PbSiSb2 (R3m, rhombohedral), at p = 4 GPa by rev-vdW-DF2 → mean Fermi velocity 8.660 10⁵ m/s
rock-salt SnAs (Fm-3m) by LDA (VWN) → mean Fermi velocity 14.30 10⁵ m/s